Compound & Symmetry & Theory & Result \\
\hline
BaSr3SnSeS4 & No. 1 & r2SCAN+rVV10 & volumetric mass density 4.20 g/cm^3; formation energy with respect to competing phases 59 meV/atom; cohesive energy (E_coh) 4.69 eV atom⁻¹ \\
Cs3KHf2O6 & No. 11 & r2SCAN & volumetric mass density 5.95 g/cm^3; formation energy with respect to competing phases 15 meV/atom; cohesive energy (E_coh) 5.42 eV atom⁻¹ \\
Zr8ON6 & No. 225 & r2SCAN & volumetric mass density 7.15 g/cm^3; formation energy with respect to competing phases 73 meV/atom; cohesive energy (E_coh) 7.03 eV atom⁻¹; Fermi-level density of states 0.36 per eV per atom \\
TiNbVO6 & No. 7 & r2SCAN & volumetric mass density 4.89 g/cm^3; formation energy with respect to competing phases 7 meV/atom; cohesive energy (E_coh) 6.61 eV atom⁻¹ \\
LaGa(BO3)2 & R-3 & r2SCAN & volumetric mass density 4.93 g/cm^3; formation energy with respect to competing phases 21 meV/atom; cohesive energy (E_coh) 6.45 eV atom⁻¹ \\
Sr4Re6O19 & No. 164 & r2SCAN & volumetric mass density 7.08 g/cm^3; formation energy with respect to competing phases 115 meV/atom; cohesive energy (E_coh) 5.78 eV atom⁻¹; Fermi-level density of states 0.17 per eV per atom \\
CoNiSiP & Pmc21 & r2SCAN & volumetric mass density 6.35 g/cm^3; formation energy with respect to competing phases 40 meV/atom; cohesive energy (E_coh) 4.83 eV atom⁻¹; Fermi-level density of states 0.31 per eV per atom \\
LiCu3 & No. 221 & r2SCAN & volumetric mass density 7.11 g/cm^3; formation energy with respect to competing phases 27 meV/atom; cohesive energy (E_coh) 3.32 eV atom⁻¹; Fermi-level density of states 0.30 per eV per atom \\
K3NaCa(CN2)3 & R-3m & r2SCAN & volumetric mass density 2.34 g/cm^3; formation energy with respect to competing phases -14 meV/atom; cohesive energy (E_coh) 4.84 eV atom⁻¹ \\
Mg5Al6O14 & R3 & r2SCAN & volumetric mass density 3.66 g/cm^3; formation energy with respect to competing phases 108 meV/atom; cohesive energy (E_coh) 5.90 eV atom⁻¹ \\
CrWO4 & No. 65 & r2SCAN+U & volumetric mass density 7.76 g/cm^3; formation energy with respect to competing phases -28 meV/atom \\
LiNbCoGa & F-43m & r2SCAN & volumetric mass density 7.45 g/cm^3; formation energy with respect to competing phases -1 meV/atom; cohesive energy (E_coh) 4.20 eV atom⁻¹ \\
Li3Cu3Mg15Ni16TaO38 & No. 146 & r2SCAN+U & volumetric mass density 5.46 g/cm^3; formation energy with respect to competing phases 40 meV/atom \\
PbTb5Te5 & No. 12 & r2SCAN+rVV10 & volumetric mass density 7.75 g/cm^3; formation energy with respect to competing phases -12 meV/atom; Fermi-level density of states 0.21 per eV per atom \\
AlTa4S8 & No. 216 & r2SCAN+rVV10 & volumetric mass density 6.82 g/cm^3; formation energy with respect to competing phases 55 meV/atom; cohesive energy (E_coh) 5.94 eV atom⁻¹; Fermi-level density of states 0.42 per eV per atom \\
SbS & P-3m1 & rev-vdW-DF2 & volumetric mass density 5.00 g/cm^3; formation energy with respect to competing phases 51 meV/atom; Fermi-level density of states 0.07 per eV per atom \\
SrZnSb2 & No. 62 & r2SCAN+rVV10 & volumetric mass density 5.97 g/cm^3; formation energy with respect to competing phases -13 meV/atom; cohesive energy (E_coh) 3.00 eV atom⁻¹; Fermi-level density of states 0.05 per eV per atom \\
RuMo2Se4 & No. 2 & r2SCAN+rVV10 & volumetric mass density 6.81 g/cm^3; formation energy with respect to competing phases -14 meV/atom; cohesive energy (E_coh) 4.87 eV atom⁻¹ \\
FeRuP8 & No. 5 & r2SCAN & volumetric mass density 4.53 g/cm^3; formation energy with respect to competing phases 43 meV/atom; cohesive energy (E_coh) 4.20 eV atom⁻¹ \\
Cd2In6Sn2AsP9 & No. 3 & r2SCAN+rVV10 & volumetric mass density 4.88 g/cm^3; formation energy with respect to competing phases 9 meV/atom; cohesive energy (E_coh) 3.29 eV atom⁻¹ \\
NaLi2BaYCd2Sb4 & No. 11 & r2SCAN & volumetric mass density 5.32 g/cm^3; cohesive energy (E_coh) 2.88 eV atom⁻¹ \\
CsAu2 & No. 71 & r2SCAN+rVV10 & volumetric mass density 8.80 g/cm^3; formation energy with respect to competing phases 57 meV/atom; cohesive energy (E_coh) 3.00 eV atom⁻¹; Fermi-level density of states 0.20 per eV per atom \\
Sc8C3P4 & No. 166 & r2SCAN & volumetric mass density 3.41 g/cm^3; formation energy with respect to competing phases 184 meV/atom; cohesive energy (E_coh) 5.60 eV atom⁻¹; Fermi-level density of states 0.26 per eV per atom \\
Li3Mn4CoNi4Ge4 & No. 215 & r2SCAN & volumetric mass density 7.00 g/cm^3; formation energy with respect to competing phases 24 meV/atom; cohesive energy (E_coh) 3.85 eV atom⁻¹; Fermi-level density of states 0.18 per eV per atom \\
Hf2Rh3IrZn2 & No. 224 & r2SCAN & volumetric mass density 13.55 g/cm^3; formation energy with respect to competing phases -2 meV/atom; cohesive energy (E_coh) 5.78 eV atom⁻¹; Fermi-level density of states 0.12 per eV per atom \\
Hf4NbIrBi2 & No. 140 & r2SCAN+rVV10 & volumetric mass density 14.03 g/cm^3; cohesive energy (E_coh) 6.20 eV atom⁻¹; Fermi-level density of states 0.74 per eV per atom \\
Sn2OIF & No. 66 & MS2 & volumetric mass density 5.97 g/cm^3 \\
Ca2LuSnN & No. 123 & r2SCAN+rVV10 & volumetric mass density 5.96 g/cm^3; formation energy with respect to competing phases 147 meV/atom; cohesive energy (E_coh) 4.64 eV atom⁻¹; Fermi-level density of states 0.04 per eV per atom \\
CaSnTe2 & Pm & r2SCAN+rVV10 & volumetric mass density 5.35 g/cm^3; formation energy with respect to competing phases 10 meV/atom; cohesive energy (E_coh) 3.77 eV atom⁻¹ \\
Co17Al15 & No. 225 & r2SCAN & volumetric mass density 6.43 g/cm^3; formation energy with respect to competing phases 21 meV/atom; cohesive energy (E_coh) 4.68 eV atom⁻¹; Fermi-level density of states 0.26 per eV per atom \\
SrScGe & No. 129 & r2SCAN & volumetric mass density 4.13 g/cm^3; formation energy with respect to competing phases 36 meV/atom; cohesive energy (E_coh) 3.95 eV atom⁻¹; Fermi-level density of states 0.12 per eV per atom \\
Cs6Cu2Si2Te7Se & No. 6 & r2SCAN & volumetric mass density 4.33 g/cm^3; formation energy with respect to competing phases 28 meV/atom; cohesive energy (E_coh) 3.04 eV atom⁻¹ \\